DFT results

| compound | space group | case | functional | remark | hybrid-functional (HSE06) hole barrier ΔEv from InP for the most stable surface [eV] |
|---|---|---|---|---|---|
| Sr2DyRuO6 | C2/m | (11-1) surface | band alignment (HSE06, as a correction to r2SCAN+rVV10) | from the mean of two faces 1.0 eV apart; about 1.5 eV more on a face of like energy; 4f levels left out | -0.41 |